Ag2CuAlTe4 [I-4]; r²SCAN+rVV10; electron occupation of the 4d subshell per silver atom 9.8; Ag 4d-band center vs. EF (occupied states) -4.14 eV; electron occupation of the 3d subshell per copper atom 9.7; Cu 3d-band center vs. EF (occupied states) -2.57 eV; electron occupation of the 3p subshell per aluminum atom 1.9; electron occupation of the 5s subshell per tellurium atom 1.8
SrHg4F10 [I4/m]; DFT-r2SCAN; electron occupation of the 5d subshell per mercury atom 9.9; centre of gravity of the occupied Hg 5d states with respect to the top of the valence band -3.23 eV; electron occupation of the 2p subshell per fluorine atom 5.7; centre of gravity of the occupied F 2p states with respect to the top of the valence band -1.91 eV
V2Rh3Pt3 [Pm]; DFT-r2SCAN; electron occupation of the 3d subshell per vanadium atom 3.8; V 3d-band center vs. EF (occupied states) -2.49 eV; electron occupation of the 4d subshell per rhodium atom 8.2; Rh 4d-band center vs. EF (occupied states) -3.16 eV; electron occupation of the 5d subshell per platinum atom 8.8; Pt 5d-band center vs. EF (occupied states) -4.25 eV
BaH2SiP4O14 [P-1]; DFT-r2SCAN; electron occupation of the 3p subshell per phosphorus atom 1.1; centre of gravity of the occupied P 3p states with respect to the top of the valence band -5.45 eV; electron occupation of the 2p subshell per oxygen atom 5.1; centre of gravity of the occupied O 2p states with respect to the top of the valence band -2.83 eV
CeIn2GaCl6 [P21/c]; r²SCAN+U; electron occupation of the 4s subshell per gallium atom 1.9; centre of gravity of the occupied Ga 4s states with respect to the top of the valence band -3.32 eV; electron occupation of the 4p subshell per gallium atom 0.8; electron occupation of the 3p subshell per chlorine atom 5.4; centre of gravity of the occupied Cl 3p states with respect to the top of the valence band -3.09 eV
Ti3SnO [Cmcm]; DFT-r2SCAN; electron occupation of the 3d subshell per titanium atom 2.9; Ti 3d-band center vs. EF (occupied states) -1.89 eV; electron occupation of the 5s subshell per tin atom 1.3; Sn 5s-band center vs. EF (occupied states) -8.55 eV; electron occupation of the 5p subshell per tin atom 3.1; Sn 5p-band center vs. EF (occupied states) -3.46 eV
C7H6O4S [P21/c]; r²SCAN+rVV10; electron occupation of the 3p subshell per sulfur atom 3.7; centre of gravity of the occupied S 3p states with respect to the top of the valence band -2.97 eV
Na2Cu2Zr3S8 [C2/m]; DFT-r2SCAN; electron occupation of the 3d subshell per copper atom 9.6; centre of gravity of the occupied Cu 3d states with respect to the top of the valence band -2.48 eV; electron occupation of the 4d subshell per zirconium atom 2.7; electron occupation of the 3p subshell per sulfur atom 4.8; centre of gravity of the occupied S 3p states with respect to the top of the valence band -3.09 eV